DFT results

first transition state in the aqueous cleavage of the B-O bond of B(OH)2-OSi(OH)3 (a cluster model of borosilicate glass) by F⁻, 6 further explicit waters, etchant at 1 mol/L, associative path; at this point: B-F forms by B3LYP-D4/C-PCM → B-O distance (bond to the leaving group) 1.384 Å, magnitude of the imaginary frequency 223 cm-1, B-F distance (forming bond) 2.065 Å, angle between the forming bond and the bond to the leaving group 97 degrees
the fourth transition state in the aqueous cleavage of the B-O bond of B(OH)2-OSi(OH)3 (a cluster model of borosilicate glass) by water, 6 further explicit waters, in pure water, associative path; at this point: B-O breaks by B3LYP-D4/C-PCM → B-O distance (bond to the leaving group) 1.869 Å, magnitude of the imaginary frequency 164 cm-1